compound	symmetry	system	method	remark	formation energy [eV]
In7GaSe7S	Pm	neutral In vacancy (site 5 of 7), 32-atom cell, from the pure elements	DFT (LDA)	-	2.52
Mo3 S6 Se2 Ti1	Pmm2	neutral antisite S on the Se sublattice, vs. pure elements, 24 atoms/cell	DFT-r2SCAN	doubtful: it includes the strain energy of another functional's geometry	-0.40
Ti2GaC (titanium gallium carbide)	R-3m	neutral C self-interstitial, vs. pure elements, 64 atoms/cell	r2SCAN+SOC	-	1.25
VZrCN	R-3m	neutral Zr-on-V antisite, 32-atom cell, from the pure elements	DFT-PBEsol	-	-1.43